Zr2Hf3CN4 (space group Cm) was studied in LDA, where its near-Fermi-level density of states (DOS, window half-width ≈ 0.4 eV) equals 0.274 states/eV per atom.